DFT results

rutile stannic oxide (space group P4_2/mnm), P_Sn, defect charge +1, concentration 1e20 cm⁻³, carrier-phonon scattering not included by HSE06 (partly with r²SCAN force constants) + T-matrix and Boltzmann transport (remark: the same calculation in r2SCAN missed its lab check on dopants that give free carriers) => ⟨τph-def⁻¹⟩ at 1.5 THz (mass difference only) 0.39 ns⁻¹, ⟨τph-def⁻¹⟩ at 2 THz (mass difference only) 1.2 ns⁻¹, ⟨τph-def⁻¹⟩ at 3 THz (mass difference only) 7.0 ns⁻¹, ⟨τph-def⁻¹⟩ at 4 THz (mass difference only) 26 ns⁻¹, ⟨τph-def⁻¹⟩ at 6 THz (mass difference only) 57 ns⁻¹, ⟨τph-def⁻¹⟩ at 8 THz (mass difference only) 33 ns⁻¹
4H-carborundum (space group P6_3mc), Ti_C, 4H polytype, hexagonal C site, charge state +2, Ti relaxed off-center, resembling a vacancy-interstitial pair, free-carrier scattering neglected, defect concentration 1×10²⁰ cm⁻³ by HSE06 (partly with r²SCAN force constants) + T-matrix and Boltzmann transport (remark: the same calculation in r2SCAN missed its lab check on dopants that give free carriers; from a small supercell, whose images affect the defect strongly) => ⟨τph-def⁻¹⟩ at 2 THz (mass difference only) 0.12 ns⁻¹, ⟨τph-def⁻¹⟩ at 3 THz (mass difference only) 0.72 ns⁻¹, ⟨τph-def⁻¹⟩ at 4 THz (mass difference only) 2.8 ns⁻¹, ⟨τph-def⁻¹⟩ at 6 THz (mass difference only) 29 ns⁻¹, ⟨τph-def⁻¹⟩ at 8 THz (mass difference only) 100 ns⁻¹, ⟨τph-def⁻¹⟩ at 12 THz (mass difference only) 39 ns⁻¹